Computed values

r2SCAN+SOC gives Nb3Rh [Pm-3n] a density of states within about 0.4 eV of the Fermi level of 0.817 states/eV per atom.
HSE12 predicts that a tantalum atom occupying a neptunium lattice site (Ta_Np) in NpH2 [Fm-3m] (1 out of 16) (remark: not the ground state) has a density of states within about 0.4 eV of the Fermi level of 0.141 states/eV per atom, a spin polarisation near the Fermi level of -38.64 %, a net spin moment of the cell of 59.95 μB and a largest spin moment on one atom of 3.191 μB.
r2SCAN+rVV10 predicts that a chromium atom occupying a vanadium lattice site (Cr_V) (14-fold site) in V8W [I4/mmm] (1 out of 24) has a density of states within about 0.4 eV of the Fermi level of 1.357 states/eV per atom.
HSE06 gives Mg substituting for In (next to 4 In and 8 Zr) in Zr5In3 [Cmmm] (16.7% Mg) a density of states within about 0.4 eV of the Fermi level of 0.681 states/eV per atom.